| compound | symmetry | case | theory | DOS within ~0.4 eV of EF [states/eV per atom] |
|---|---|---|---|---|
| InGaBi2 | R3m | Se substituting for Bi (next to 3 Ga and 1 In), 7.14% Se | LDA | 0.168 |